Within DFT (r2SCAN), dilute-limit B incorporation in rhombohedral Hf4NbC5 (space group R-3m, No. 166) is found to have a solution energy of B on the C site of 0.21 eV, a solution energy of B on the C site at saturation of 0.90 eV and a B_C defect relaxation volume ΔV_rel of 2.3 Å3.

Dilute-limit B incorporation in tetragonal TiTaC2 (space group P4/mmm, No. 123) was studied in DFT (r2SCAN), where its solution energy of B on the C site equals -0.38 eV, its solution energy of B on the C site at saturation equals 0.70 eV and its B_C defect relaxation volume ΔV_rel equals 2.0 Å3.